Simulation summary

Experimentally, bulk SiO2 (phase not stated) has a band gap of 9.0 eV (300 K). A (010) slab of SiO2 [Cc] (8.7 Å thick) was studied in HSE06@PBE, where its calculated band gap equals 3.66 eV.